Simulation summary

Compound	Space group	Functional	Computed band gap with spin-orbit coupling [eV]
CoPt3	P-6m2	r²SCAN	0.00